Calculated properties

1. Na2MoO4 (space group Cmcm): r2SCAN meta-GGA density 3.29 g/cm³, energy above competing phases 36 meV/atom, cohesive energy 4.94 eV/atom; vs observed: Na2MoO4 (Fd-3m): density 3.5 g/cm³
2. CuGaO2, doped with 10^20.7 cm⁻³ Mg, grown at 1100 °C with anion share 1 and copper share 0.5: r²SCAN log10 of the holes per cm³ 20.30, log10 of the solubility per cm³ 21.49, supersaturation -0.450 eV
3. GeS (space group P-3m1): HSE06 hybrid DFT computed band gap 1.99 eV; vs observed: GeS (B16, Pnma): band gap 1.77 eV
4. BaNi3ZnGa (space group P-6m2): r2SCAN meta-GGA net magnetic moment 0.00 μB/atom
5. TmNi4Zn (space group F-43m): r2SCAN meta-GGA (remark: 4f moments left out) net magnetic moment 0.00 μB/atom
6. La2ThBi3 (space group I4/mmm): r²SCAN+rVV10 net magnetic moment 0.00 μB/atom
7. RbYZnSe3 (space group Cmcm): HSE06 hybrid DFT computed least direct gap 3.08 eV
8. PaIr3Be (space group Pm-3m): r2SCAN meta-GGA net magnetic moment 0.00 μB/atom
9. Ho2PtZn (space group Fm-3m): r2SCAN meta-GGA (remark: 4f moments left out) net magnetic moment 0.00 μB/atom
10. BaAgBi(10-11) slab (space group P63/mmc): r²SCAN+rVV10 surface energy 0.68 J/m2
11. ThHfSb (space group I4/mmm): r2SCAN meta-GGA density 11.02 g/cm³, energy above competing phases 55 meV/atom, cohesive energy 5.63 eV/atom, states at Fermi level 0.68 per eV per atom
12. CuGaI2 (space group P3m1): HSE06+D3 net magnetic moment 0.00 μB/atom
13. YCuOSe (space group R-3m): HSE06 hybrid DFT computed least direct gap 2.20 eV; vs observed: YCuOSe (P4/nmm): optical gap 2.58 eV (polycrystal, bulk sample)
14. rhombohedral K2LiAlF6 (space group R-3m): r2SCAN meta-GGA net magnetic moment 0.00 μB/atom
15. PdGe2Te4 (space group R-3m): r2SCAN meta-GGA net magnetic moment 0.00 μB/atom
16. ThRu(1 1 0) slab (space group Pm-3m): r²SCAN+rVV10 work function 3.29 eV
17. Na8HgCd3Br16 (space group Pm): HSE06 hybrid DFT computed band gap 3.04 eV
18. h-BN (space group P63/mmc): HSE06 hybrid DFT computed band gap 5.52 eV; vs observed: band gap 6.4 eV (hexagonal, approximate)
19. Nd2GaAlO6 (space group P21/c): G₀W₀@r²SCAN (remark: 4f levels left out) least direct gap by G0W0 from r2SCAN 6.97 eV, excess of the least direct gap over the band gap by G0W0 from r2SCAN 0.09 eV
20. Gd3Pt4 (space group R-3): r2SCAN meta-GGA (remark: the magnetic order is undecided) net magnetic moment 3.06 μB/atom
21. CsIr2Si2 (space group I4/mmm): r2SCAN meta-GGA density 7.84 g/cm³, energy above competing phases 82 meV/atom, cohesive energy 5.36 eV/atom, states at Fermi level 0.49 per eV per atom
22. NbFeSi (space group Pnma): r2SCAN meta-GGA net magnetic moment 0.00 μB/atom
23. BaPd2P2(1 1 3) slab (space group P4/mmm): r2SCAN meta-GGA work function 3.26 eV
24. CsNdTi2O6 (space group P4/mmm): GGA-PBEsol (remark: 4f moments left out) net magnetic moment 0.00 μB/atom